MgHfPtZn in F-43m, under biaxial strain of +1.5% in the (001) plane by rSCAN => DOS near E<sub>F</sub> (about ±0.2 eV) 0.433 states/eV per atom, average v<sub>F</sub> 4.529 10⁵ m/s